Formula	Symmetry	Case	Functional	Remark	Result
MgHf2S4	C2/m	(001) surface, 16.4 Å film	HSE12s	-	density of electronic states g(E) within roughly 0.2 eV on either side of the Fermi level 0.188 states/eV per atom
SrCd₂SbBi	Cm	-	PBEsol	-	density of electronic states g(E) within roughly 0.4 eV on either side of the Fermi level 0.071 states/eV per atom
In₂AlCu₃Y₃	Amm2	-	HSE06	-	density of electronic states g(E) within roughly 0.4 eV on either side of the Fermi level 0.381 states/eV per atom
(0 0 1) Pt₂La₅ surface	C2/c	10.8 Å film	r2SCAN	-	mean nearest-neighbour distance 2.895 Å; slab thickness between the outermost nuclei 9.443 Å; shortest nearest-neighbor distance 2.779 Å
Al₂CaSiO₆	Cc	Cd on the Al site (CdAl) (4-fold site), 1 in 8	HSE06	-	computed widest band gap in the vicinity of the Fermi level 3.677 eV; computed HOMO-LUMO gap 1.686 eV; total spin moment per cell 1 μ_B; largest local spin magnetic moment μ_spin 0.704 μ_B
(10-10) SrKSb surface	P6₃/mmc	10.0 Å film	r2SCAN	-	specific surface energy 0.92 J m-2
Cu₄Au₃	Fmmm	-	r2SCAN+SOC	-	density of electronic states g(E) within roughly 0.4 eV on either side of the Fermi level 0.279 states/eV per atom
Al₃CrLa₂	P6₃/mmc	-	PBEsol	-	E_f -0.26 eV/atom
Al₂Pt₂MgCa	P-3m1	-	MS-B86bl	doubtful: it includes the strain energy of another functional's geometry	E_f -0.88 eV/atom
(1 0 0) CaCs₂Cl₂I₂ surface	I4/mmm	8.1 Å film	PBEsol	-	computed minimum direct band gap 3.641 eV
Mn2Ge	P63/mmc	-	HISS	-	density of electronic states g(E) within roughly 0.2 eV on either side of the Fermi level 0.333 states/eV per atom; spin polarization near the Fermi level -42.79 %; largest local spin magnetic moment μ_spin 3.633 μ_B
Cs4Rb4TeSe3	I4mm	-	r2SCAN	-	K_0 14 GPa